When B1 potassium fluoride (-2% uniaxial strain along [001]) is calculated with revPBE+D3(BJ), the total energy per atom referenced to zero strain is 1.854 meV/atom and the uniaxial stress (tension positive) is -1.603 GPa.
When cubic lithium bismuthide (-0.75% uniaxial strain along [111]) is calculated with r2SCAN meta-GGA (remark: without LO-TO splitting), the highest-frequency Γ mode without LO–TO splitting is 323 cm-1.